Simulation summary

* HfZrNbN3 (space group P-6m2), neutral Zr vacancy, 48-atom cell: r²SCAN average displacement of first-nearest-neighbor atoms away from the defect site 0.071 Å, maximum atomic displacement in the host lattice 0.077 Å
* Mo₂SSe₂Te (space group P3m1): HSE06 computed largest spacing between adjacent energy levels near the Fermi level 0.841 eV, computed E_LUMO − E_HOMO 0.841 eV
* AgCu₅(1 0 0) slab (space group Cmmm), 10.9 Å film: HISS electronic density of states near the Fermi level (within about 0.2 eV) 0.204 states/eV per atom
* ZnSnPBi (space group Cc): PBEsol bulk elastic modulus 52 GPa
* Ti₃MoRh(0 0 1) slab (space group Cmcm), 6.6 Å film: HSE12s electronic density of states near the Fermi level (within about 0.2 eV) 0.658 states/eV per atom
* Cd2ZnWO6 (space group P21/c), (010) surface, 5.5 Å film: r²SCAN specific surface energy 0.8 J m⁻²
* Na₂Li₂NpO₅(0 1 0) slab (space group Cm), 4.5 Å film: r²SCAN computed E_gap 1.7 eV
* Mg₂GeSiN₄ (space group Pmn2₁): r2SCAN+D3(BJ)-ATM formation enthalpy -1.0 eV/atom